Computed values

Q: What does r2SCAN+rVV10 give for the etch step (*O)SiF3 + HF(g) → *OH + SiF4(g) (HF breaking the last Si-O back bond; once the site has reacted with 2 HF) on α-SiO2 (cristobalite) (101) functionalized with 4.9 NH2 groups per nm² (1.63 nm² cell) (remark: this method missed its lab check on barriers; the surface is metastable, as it has a lower form)?
A: The activation barrier (from the adsorbed state) is 1.16 eV, the transition-state energy (relative to the separated reactants) is 0.35 eV and the reverse barrier (from the adsorbed products) is 0.69 eV.